Calculations on NiGa2Sb3 in R3m with r²SCAN+rVV10 yield a cell volume per atom of 24.6 Å³/atom.

Calculations on Sc2TiSi in Pbcm with DFT-r2SCAN yield a cell volume per atom of 20.0 Å³/atom.

With DFT-r2SCAN, we obtain for CoSnSi2 in Pmmn a cell volume per atom of 16.1 Å³/atom.

With r²SCAN+rVV10, we obtain for ZnMn2SiS5 in I4/mmm a cell volume per atom of 19.6 Å³/atom.